DFT results

Calculations on a sulfur substitutional on nitrogen (S_N) in Sr2NCl (R-3m, no. 166) (sublattice concentration 1/7) with PBE yield a substitution energy of -1.52 eV.

With SevenNet-l3i5 (machine-learned potential), we obtain for an antimony substitutional on lead (Sb_Pb) (4-fold site) in PbHfO3 (Pbam, no. 55) (sublattice concentration 1/8) a substitution energy of 1.07 eV.

With PBEsol, we obtain for a manganese substitutional on zinc (Mn_Zn) in CdZnTe2 (P3m1, no. 156) (sublattice concentration 1/9) (remark: doubtful: it includes the strain energy of another functional's geometry) a substitution energy of 0.55 eV.

Calculations on a tin substitutional on antimony (Sn_Sb) in Al4SbP3 (P-43m, no. 215) (sublattice concentration 1/4) with MACE-MPA-0 (machine-learned potential) yield a substitution energy of 0.87 eV.

Calculations on an yttrium substitutional on lanthanum (Y_La) in LaBi2 (Cmce, no. 64) (sublattice concentration 1/8) with r2SCAN (remark: doubtful: it includes the strain energy of another functional's geometry) yield a substitution energy of 0.62 eV.

Calculations on a silicon substitutional on arsenic (Si_As) (next to 2 Cd and 2 Sb) in Cd2SbTaAs4 (Pmm2, no. 25) (sublattice concentration 1/16) with rev-vdW-DF2 (remark: doubtful: it includes the strain energy of another functional's geometry) yield a substitution energy of 0.60 eV.

With PBEsol, we obtain for a cesium substitutional on rubidium (Cs_Rb) in vacancy-ordered double perovskite Rb2SnBr6 (sublattice concentration 1/8) a substitution energy of -0.23 eV.

With PBE+D3(BJ), we obtain for a zinc substitutional on indium (Zn_In) in InTe (P63/mmc, no. 194) (sublattice concentration 1/16) (remark: doubtful) a substitution energy of 0.35 eV.

With PBE, we obtain for a lead substitutional on nickel (Pb_Ni) in melonite (NiTe2) (sublattice concentration 1/9) (remark: doubtful: it includes the strain energy of another functional's geometry) a substitution energy of 1.81 eV.

Calculations on Al substituting for Cd (site 2 of 2) in CdTe (C2) (under -1.5% of biaxial strain in the (10-10) plane, 1 in 12) with PET-MAD-S 1.6 (machine-learned potential) yield a substitution energy of 0.45 eV.

With rVV10, we obtain for a zinc substitutional on magnesium (Zn_Mg) in MgRuSn4 (I4/mcm, no. 140) (sublattice concentration 1/4) (remark: doubtful: it includes the strain energy of another functional's geometry) a substitution energy of 0.49 eV.

With PBE+D3(BJ), we obtain for an indium substitutional on molybdenum (In_Mo) in WMoO2S2 (P-6m2, no. 187) (-1% biaxial strain in the (0001) plane (indexed on the ordered cell), 1 in 4) a substitution energy of 4.17 eV.

With PBE, we obtain for a cadmium substitutional on gallium (Cd_Ga) in Al3GaO6 (R3, no. 146) (sublattice concentration 1/4) (remark: doubtful: it includes the strain energy of another functional's geometry) a substitution energy of 4.46 eV.

Calculations on a niobium substitutional on titanium (Nb_Ti) in Ti2SeS (Imm2, no. 44) (sublattice concentration 1/16) with PBE yield a substitution energy of 0.93 eV.

With r2SCAN, we obtain for a tantalum substitutional on titanium (Ta_Ti) in half-Heusler TiPtSn (sublattice concentration 1/8) (remark: doubtful: it includes the strain energy of another functional's geometry) a substitution energy of 1.74 eV.

With rVV10, we obtain for a nitrogen substitutional on sulfur (N_S) in PdSeS (P21/c, no. 14) (sublattice concentration 1/8) a substitution energy of 2.32 eV.